We ran our DFT code (PBE-D4) on cancrinite-type SiO2 at 1.5 bar and 365 K (Kr containing 20% Xe, depressurized to 0.02 bar) and found that its uptake difference q_ads − q_des is 0.502 mmol/g.
We ran VASP (rev-vdW-DF2) on cancrinite-type GaPO4 at 8 bar and 365 K (10% CF4, balance N2, regeneration at 0.02 bar) and found that its uptake difference q_ads − q_des is 0.348 mmol/g.
When cancrinite-type AlPO4 at 1.7 bar and 330 K (Kr containing 20% Xe, depressurized to 0.02 bar) is calculated with our DFT code (PBE-D4), the uptake difference q_ads − q_des is 0.303 mmol/g.